MS2 gives ordered Sn$_{0.25}$Ge$_{0.5625}$Si$_{0.1875}$ in No. 156 (remark: doubtful: it includes the strain energy of another functional's geometry) a formation energy per atom of 0.11 eV per atom.
rev-vdW-DF2 gives AlSb$_2$PTe$_5$ in No. 156 a formation energy per atom of -0.04 eV per atom.
AM05 gives ordered Sn$_{0.1}$Si$_{0.9}$ in No. 160 (remark: doubtful: it includes the strain energy of another functional's geometry) a formation energy per atom of 0.07 eV per atom.
r2SCAN meta-GGA gives Ba$_2$ScNbO$_6$ in No. 38 a formation energy per atom of -3.42 eV per atom.
SevenNet-l3i5 (machine-learned potential) predicts that Sr2HfSnO6 in P4/mmm has a formation energy per atom of -2.78 eV per atom.
DFT (PBEsol) predicts that In$_3$NAs$_2$ in No. 156 has a formation energy per atom of 0.06 eV per atom.
DFT (PBEsol) gives Al$_5$Co$_2$MnPtAu in No. 6 a formation energy per atom of -0.54 eV per atom.
PET-MAD-S 1.6 (machine-learned potential) gives TaWMoAs3 in Amm2 a formation energy per atom of -0.24 eV per atom.